crystal; space group; system; theory; remark; result
bare C54-TiSi2(001); -; "reaction [C6H6N]* + HfCl4 → Cl* + [C6H6N]HfCl3 at a full inhibitor layer of aniline (bound by aniline → C6H6N* + H*; 4.5 per nm²), 1.57 nm² cell"; rev-vdW-DF2//r²SCAN+rVV10; "not checked against measurements; from a constrained structure, not a true saddle; the slab has a lower form"; "transition-state level, with the zero of energy at the separated reactants 1.30 eV; ΔE‡ (from the adsorbed state) 1.61 eV"
bare W(110); -; "reaction F* + BF2* → BF3 (ligand's removal by a reducing agent's fragment; following BF3 → BF2* + F*; the grafted B is bonded to two W of the surface), 1.13 nm² cell"; transition-state theory on RPBE//r²SCAN+rVV10; "not checked against measurements; the products lie above the transition state"; "lg(k/s⁻¹) at 100 °C 10.3; lg(k/s⁻¹) at 200 °C 10.7; lg(k/s⁻¹) at 300 °C 11.1; lg(k/s⁻¹) at 400 °C 11.3"
SiH2Cl2-adsorbed hydroxylated anatase TiO2 (001) surface, 4.7 terminal OH groups/nm²; -; molecular adsorption, coverage 0.78 nm⁻²; r²SCAN+rVV10; "partly dissociated, with a bond stretched by over 18%; the real surface's reconstruction is left out"; "Q_Bader(adsorbate), net 0.19 e; adsorption-induced change in vacuum level, ΔE_vac -0.02 eV"
gas-phase reaction MoO2Br2 + cyclo[NHSiH2NHSiH2] → MoO2(NHSiH2NHSiH2Br)Br; -; "second reactant: a molecular model of a silazane ring of two Si; surface modeled: silicon nitride"; transition-state theory with Eckart tunneling on PBE0-D3(BJ)//ωB97X-D3(BJ); "not checked against measurements; a structure keeps a stray imaginary mode; overstated, as the saddle lies below the reactants"; "log10(k∞/cm³ molecule⁻¹ s⁻¹) at 100 °C -14.6; log10(k∞/cm³ molecule⁻¹ s⁻¹) at 200 °C -14.9; log10(k∞/cm³ molecule⁻¹ s⁻¹) at 300 °C -15.0; log10(k∞/cm³ molecule⁻¹ s⁻¹) at 400 °C -15.1"
cerium-doped ZrO2 in the polar Pca2_1 phase, Ce on 3.12% of cation sites; -; zero external stress, one Zr31CeO64 SQS supercell, one domain, index 1 for the long axis and 3 for the polar axis, pointing along P relative to fluorite; PBEsol; not checked against measurements; "elastic stiffness coefficient c44 (Voigt notation) 81 GPa; elastic stiffness coefficient c55 (Voigt notation) 82 GPa; elastic stiffness coefficient c66 (Voigt notation) 117 GPa"
α-quartz SiO2(0001) with 9.7 geminal silanols per nm²; -; etch step (*O)2SiF2 + COF2(g) → (*O)SiF3 + *OCOF (COF2 breaking the Si-O back bond), 1.44 nm² cell; r²SCAN+rVV10; -; "length of the new silicon–fluorine bond in the reaction product 1.56 Å; length of the new oxygen–carbon bond in the reaction product 1.32 Å"
gas-phase dissociation Si(iPr)Cl2⁻ → Si(iPr)Cl + Cl⁻; -; -; ωB97M-V//ωB97X-D3(BJ); not checked against measurements; energy change on dissociation at 0 K 2.07 eV
zinc blende boron phosphide; -; La substituting for B; r²SCAN with HSE06 band edges; not converged with the cell's size; ZPL position for electron capture by a center of charge +1 1.31 eV
dissociation of adsorbed CH2C(C)CH2 into adsorbed CH2C(C)CH and H on Ru(10-15); -; -; RPBE//rev-vdW-DF2; not checked against measurements; ΔEr (each adsorbed species calculated separately) 0.62 eV
In-Ga-Zn oxide (amorphous, 1:1:2 metal atomic ratio); -; "O atom (bonded to 4 Zn; 3.27 Å from the defect) at an O vacancy holding one H (charge +1; as H on metal; the missing O was bonded to 1 In, 1 Ga and 2 Zn; nearest metals Zn at 2.0 Å, Zn at 2.0 Å, In at 2.2 Å, Ga at 2.5 Å and Zn at 3.4 Å)"; r²SCAN; "not checked against measurements; a learned potential made the glass; without the cell's charged background, about 0.2 eV higher per unit of positive charge; with the core hole its sign may differ"; "initial-state O 1s binding energy relative to the average for oxygen in the defect-free film 0.13 eV; ΔEB(O 1s, initial state) with respect to the same site in the defect-free cell 0.09 eV"
slab model of the tetragonal ZrO2 (100) surface (P42/nmc, free-standing, 8 cation layers); -; (a, b, c) = (3.6, 3.6, 5.2) Å for indexing, 2:1 F-for-O exchange on both faces, 3 O replaced per face per 37 Å² cell; r²SCAN on r²SCAN+rVV10 geometries; not checked against measurements; bulk energy of the parent phase with respect to monoclinic P21/c bulk 79.8 meV per cation
In-Ga-Zn oxide (amorphous, 1:3:2 metal atomic ratio); -; Ga atom (bonded to 5 O at 1.85 to 2.07 Å), sample 4, generated by quenching, no defect introduced; r²SCAN with semicore states; "such values missed their lab check; a learned potential made the glass"; quadrupole interaction constant C_Q of the ⁷¹Ga nucleus -16.8 MHz
wurtzite Al0.67Sc0.33N with 8.33% Gd on the cation sublattice; -; zero stress, single Al28Sc16Gd4N48 SQS, homogeneous polarization switching via the nonpolar h-BN-like phase; r²SCAN; -; c-axis spontaneous polarization, half the polarization change on switching 103.4 μC cm⁻²
substitutional As at a top-layer Al site of the Al-terminated RuAl(100) surface; -; -; rev-vdW-DF2; -; "signed vertical distance of As above the clean slab's top atoms 0.32 Å; off-center displacement of As 0.32 Å; d_min(As–Ru) 2.57 Å; d_min(As–Al) 3.05 Å; Bader charge of the arsenic atom -0.18 e; largest atomic displacement in the host lattice 0.07 Å"
rutile SnO2; P42/mnm; Mn on Sn's site; HSE06; -; "nearest-neighbor Mn-O distance (charge state +1) 1.84 Å; magnitude of the Mn displacement from its lattice site for defect charge +1 0.15 Å; nearest-neighbor Mn-O distance (charge state 0) 1.94 Å; magnitude of the Mn displacement from its lattice site for defect charge 0 0.00 Å; nearest-neighbor Mn-O distance (charge state -1) 1.95 Å; magnitude of the Mn displacement from its lattice site for defect charge -1 0.00 Å"
Sr2HfO4 in the Ruddlesden-Popper structure; -; (001)-oriented single-domain P42/ncm film, misfit strain um = 0%, parent RP axes ordered a ≤ b, 0 K, fixed-strain boundary conditions; PBEsol; not checked against measurements; "large-signal εr (E ⊥ film plane, ±1 MV/cm) 14.7; induced polarization along the film normal at E = 1 MV/cm 1.21 μC cm⁻²; ESD (1 MV/cm, field normal to film) 0.61 J/cm³"